Simulation summary

When Li4CdAl3 [P-4m2, tetragonal] is calculated with r²SCAN, the unscreened Drude ħω_p is 5.18 eV, the smallest principal Drude plasma energy ħω_p is 4.96 eV, the energy of the lowest plasmon mode is 1.37 eV, the photon-energy span of the clear window above the plasmon is 0.00 eV, the opaque-surface solar absorptance α_sol is 43 % and the visible transmittance T_vis at a film thickness of 10 nm is 16 %.

When Pd3Bi [Pmmn] is calculated with r²SCAN, the unscreened Drude ħω_p is 4.71 eV, the smallest principal Drude plasma energy ħω_p is 3.71 eV, the quasi-static Q_LSPR (−ε1/ε2) at 633 nm is 0.27, the opaque-surface solar absorptance α_sol is 37 %, the visible transmittance T_vis at a film thickness of 10 nm is 24 % and the spectral width of the indefinite-permittivity range is 0.00 eV.

When Y2GeRuO8 [C2] is calculated with r²SCAN, the electron effective mass me* along the a direction is 1.4 m0, the effective electron mass in the b direction is 14 m0 and the electron effective mass perpendicular to the ab plane is 47 m0.

When Ba2NdMoO6 [C2/m, monoclinic] is calculated with r2SCAN+U, the first-neighbor distance r(Mo–O) is 1.91 Å, the first-neighbor distance r(Nd–O) is 2.33 Å and the first-neighbor distance r(Ba–O) is 2.75 Å.

When Ta8Pt [I4/mmm, tetragonal] is calculated with r²SCAN, the formation enthalpy is -0.22 eV per atom.

When KLi4NbO5 [P-1] is calculated with HSE, the theoretical Eg (direct) is 5.62 eV and the theoretical band gap with SOC is 5.60 eV.

When FeAl2(PO4)3 [P1, triclinic] is calculated with r2SCAN+U shifted to the HSE06 gap, the static refractive index n(0) is 1.52, the clamped-ion dielectric permittivity ε(∞) is 2.32, the n at 589 nm is 1.54, the birefringence Δn at long wavelengths is 0.015, the birefringence value (Δn) at λ = 589 nm is 0.017 and the constringence is 40.

We ran r²SCAN on Ba7Au2N2 [C2/m] and found that its Bader partial charge averaged over Ba sites is 0.99 e, its Bader partial charge averaged over Au sites is -1.59 e and its Bader partial charge averaged over N sites is -1.89 e.